First-principles data

crystal  system  method  remark  mean adsorption energy per adsorbate (negative if bound) (9.9 per nm²) [eV]
Rh(111) slab with a CH<sub>3</sub> adsorbate layer  surface cell area 1.01 nm²  r²SCAN+rVV10//rev-vdW-DF2  the slab's lower magnetic state isn't used  -1.76